RPBE//r2SCAN+rVV10 predicts that the reaction N-H* + Si2Cl6 → N-SiCl3* + SiHCl3 (first ligand exchange; SiCl3 = trichlorosilyl) on β-Si3N4(0001) with 6.0 NH2 and 6.0 NH per nm² (1.50 nm² cell) (remark: r2SCAN+rVV10 missed its lab check on barriers; a higher saddle may lie on the way; other bonds change too) has a ΔE‡ (from the adsorbed state) of 1.33 eV and an overall energy barrier including desorption (largest rise from any state to a later one) of 2.18 eV.
HSE06-D3(BJ)//r2SCAN+rVV10 predicts that the reaction O-H* + SiPh(OMe)3 → O-SiPh(OMe)2* + MeOH (first ligand exchange) on hydroxylated α-Al<sub>2</sub>O<sub>3</sub>(0001) surface (15.3 bridging OH nm⁻²) (1.37 nm² cell) (remark: r2SCAN+rVV10 missed its lab check on barriers; a higher saddle may lie on the way) has a ΔE‡ (from the adsorbed state) of 1.36 eV, an energy of the transition state above the separated reactants of 0.10 eV, an activation energy of the reverse reaction starting from the adsorbed products of 1.63 eV and an overall energy barrier including desorption (largest rise from any state to a later one) of 1.36 eV.